First-principles data

| formula | symmetry | theory | ΔHf [eV atom⁻¹] |
|---|---|---|---|
| AgAuIn2Bi2 | F222, orthorhombic | DFT (r2SCAN) | 0.02 |